Calculated properties

1. Cu-doped Σ9 (114)[1-10] symmetric tilt grain boundary in bcc W, solute coverage of one atom per 0.85 nm²: r2SCAN (remark: only its sign was checked against measurements) free-surface minus interface segregation energy per solute atom (Rice-Wang, negative = embrittling), with the most stable site on either fracture surface -1.06 eV, ΔW_sep per unit area with the solute on its preferred fracture surface, at the most stable site -0.20 J/m2
2. MoSi2 (C11b), (114)[1-10] symmetric tilt GB, Mn on Si site, solute coverage of one atom per 0.81 nm²: r2SCAN (remark: not checked against measurements; the host has moments that may be an artifact; the fracture surfaces are metastable) free-surface minus interface segregation energy per solute atom (Rice-Wang, negative = embrittling), with the solute at its as-cleaved surface site 0.69 eV, change in work of separation per unit area (solute left in its as-cleaved position) 0.14 J/m2, segregation energy at the free surface without solute redistribution after cleavage, zero at a substitutional site in bulk MoSi2 (negative = segregates) -0.89 eV